Computed values

perovskite BaTiO3 with 1 La for Ba and 1 Ga for Ti in 8 formula units, one quasi-random cell, stress-free | HSE06 on r²SCAN+rVV10 geometries (remark: not checked against measurements) | ΔE vs. 0.875 BaTiO₃ (perovskite) + 0.125 LaGaO₃ (perovskite): 27.4 meV per formula unit